{"formula": "AlIn2N3", "sg": "I-4m2", "xc": "DFT-PBEsol", "remark": "without LO-TO splitting", "highest Γ-point phonon frequency [cm-1]": 645}
{"formula": "antifluorite Rb2S", "sg": "Fm-3m", "case": "pressure: 4 GPa", "xc": "DFT-PBEsol", "B_0 [GPa]": 34}